Formula & Theory & Minimum adatom–W distance at the TS of the lowest-barrier hop [Å] & Elevation above the unadsorbed surface's outermost atom at the activated state of the easiest hop [Å] & Bader charge at the saddle point of the lowest-barrier hop [e] & Magnitude of the adatom's Hirshfeld spin moment at the transition state of the lowest-barrier hop [Bohr magnetons] \\
\hline
a single Ni adatom on W(110) under 1.5% of biaxial tension & r2SCAN+rVV10 & 2.34 & 1.83 & -0.34 & 0.00 \\